Simulation summary

substrate-free Hf0.5Zr0.5O2 film 8 cation layers thick, cut parallel to the (011) plane of the non-polar Pbcn crystal, indexed on a 4.9 × 5.7 × 5.2 Å cell, Hf and Zr in alternate planes, with 2 H2O taken up on each face per 38 Å² cell / r²SCAN+rVV10 (remark: this method missed its lab check; it may have no barrier to the lower form; only metastable) / surface formation energy (mean of both faces, relative to the crystal and free H2O at 0 K) 0.44 J m⁻² / adsorption energy per H2O relative to the bare film (negative if favorable) -1.793 eV